hexagonal scandium oxysulfide [P6_3/mmc, hexagonal] was studied in DFT (r2SCAN), where its r2SCAN λep at 0.05 e⁻/atom doping equals 1.06, its logarithmic average phonon frequency ω_log at a doping of 0.05 electrons per atom in r2SCAN equals 30.8 meV, its Tc (anisotropic, r2SCAN, 0.05 e⁻/atom doping) equals 25.2 K and its r2SCAN superconducting transition temperature at a doping of 0.05 electrons per atom equals 27.6 K.

Within DFT (r2SCAN), orthorhombic HfGeS3 [Pnma, orthorhombic] is found to have a r2SCAN λep at 0.05 e⁻/atom doping of 0.46, a logarithmic average phonon frequency ω_log at a doping of 0.05 electrons per atom in r2SCAN of 12.3 meV, a Tc (anisotropic, r2SCAN, 0.05 e⁻/atom doping) of 2.0 K and a r2SCAN superconducting transition temperature at a doping of 0.05 electrons per atom of 1.0 K.

Within DFT (r2SCAN), orthorhombic PbCaBa [Pnma, orthorhombic] is found to have a r2SCAN λep at 0.05 e⁻/atom doping of 0.42, a logarithmic average phonon frequency ω_log at a doping of 0.05 electrons per atom in r2SCAN of 8.0 meV, a Tc (anisotropic, r2SCAN, 0.05 e⁻/atom doping) of 0.5 K and a r2SCAN superconducting transition temperature at a doping of 0.05 electrons per atom of 0.5 K.

Within DFT (r2SCAN), α-alumina [R-3c, rhombohedral] is found to have a r2SCAN λep at 0.05 e⁻/atom doping of 0.354, a logarithmic average phonon frequency ω_log at a doping of 0.05 electrons per atom in r2SCAN of 51.0 meV, a Tc (anisotropic, r2SCAN, 0.05 e⁻/atom doping) of 0.8 K and a r2SCAN superconducting transition temperature at a doping of 0.05 electrons per atom of 1.0 K.

Within DFT (r2SCAN), Ba2Ta2O7 [Cmcm] is found to have a r2SCAN λep at 0.05 e⁻/atom doping of 0.337, a logarithmic average phonon frequency ω_log at a doping of 0.05 electrons per atom in r2SCAN of 24.3 meV, a Tc (anisotropic, r2SCAN, 0.05 e⁻/atom doping) of 0.7 K and a r2SCAN superconducting transition temperature at a doping of 0.05 electrons per atom of 0.3 K.